Calculated properties

r²SCAN+rVV10 run on short-circuited SrIrO3(001)/wurtzite GaN(0001)/SrIrO3(001) capacitor with IrO2-terminated electrodes, 8 cation planes, cubic perovskite SrIrO3 electrodes pseudomorphically strained to the film, single domain (remark: not checked against measurements) finished: minor principal strain imposed on the electrode to fit the film (positive in tension) = -1.6 %, principal strain ε_max of the electrode constrained to the film lattice (negative if compressive) = 2.2 %
DFT-r2SCAN run on amorphous Ga-Zn oxide (Ga:Zn = 1:1), O atom (bonded to 1 Ga and 3 Zn; 3.13 Å from the defect) at an O vacancy holding one H (charge +1; as H on metal; the missing O was bonded to 1 Ga and 3 Zn; nearest metals Zn at 1.9 Å, Zn at 1.9 Å, Ga at 2.0 Å, Zn at 2.4 Å and Zn at 3.7 Å) (remark: not checked against measurements; a learned potential made the glass; without the cell's charged background, about 0.2 eV higher per unit of positive charge; with the core hole its sign may differ) finished: initial-state ΔBE(O 1s) vs. the O mean in the defect-free film = 0.28 eV, ΔE_B(O 1s, initial state) with respect to the same site in the defect-free cell = 0.22 eV